Fr₃ScF₆ (I4/m), constrained to the Fr₃LuF₆ lattice | HSE12s | calculated bandgap energy 7.91 eV
Hf₃Pt₂SSe₉ (P3m1), under uniaxial strain of +1% in the [11̄00] direction | HSE06 | calculated bandgap energy 0.72 eV
TiPdAl (P6₃/mmc), +2% (0001) biaxial strain, out-of-plane dimension fixed | r2SCAN+SOC | calculated bandgap energy 0.00 eV
Rb2PdS2 (Immm), on the lattice of K2PdS2 | PBEsol+SOC | calculated bandgap energy 1.03 eV